Calculated properties

Task: estimate the r²SCAN+rVV10 result for MnGe3Te4 in P3m1.
Answer: m_h* along the heaviest direction 0.78 m0, energy separation between the highest and second-highest valence bands at the VBM k-point 0.34 eV, smallest splitting between the lowest and next conduction bands near the conduction band minimum 0.00 eV and smallest energy separation to the next band among states near the valence band maximum 0.11 eV